{"compound": "aqueous-phase attack of the H2PO4⁻ ion that cleaves the Si–N bond of Si(NHSiH3)(OH)2-NHSiH3 (a cluster representing silicon nitride)", "system": "microsolvated by 3 extra waters, 1 mol/L etchant, associative route, not the most favorable path found", "method": "PBE0-D3(BJ)/SMD//B3LYP-D4", "remark": "this method missed its lab check; ωB97M-V's Si-N barriers are far below those from measured etch rates", "Gibbs free energy barrier at 25 °C (largest rise from the reactants or any preceding minimum) [kJ mol⁻¹]": 56.6}
{"compound": "aqueous-phase Hf–O bond breaking by HF in the Hf(OH)3-OTi(OH)3 cluster modelling doped or mixed-composition HfO2", "system": "pathway other than the lowest located, new ligand first coordinates at the metal center, 3 additional waters treated explicitly, 1 molar etchant", "method": "ωB97M-V/SMD//B3LYP-D4", "remark": "this method missed its lab check; the metal has fewer neighbors than in many solids, so may react far more easily than its film; the metal may hold too few waters; ωB97M-V's barriers on metals are below measured ones; forms with a further bridge, which can be much lower, were left out", "Gibbs free energy barrier at 25 °C (largest rise from the reactants or any preceding minimum) [kJ mol⁻¹]": 72.0}